DFT (PBEsol) run on RuFeP2 (space group P21/m), -0.5% biaxial strain in the (001) plane finished: net moment = 0.1 μB/atom
LDA+U run on Cu₂MgO₄Zn (space group Pmm2, #25) finished: net moment = 0.1 μB/atom
HSE06 hybrid DFT run on MnSe₅Ta (space group P2₁/m, #11), +1.5% uniaxial strain parallel to [010] (remark: not the ground state) finished: net moment = 0.6 μB/atom
HSE06 hybrid DFT run on CrCs₂F₆Na (space group Fm3̄m, #225) finished: net moment = 0.3 μB/atom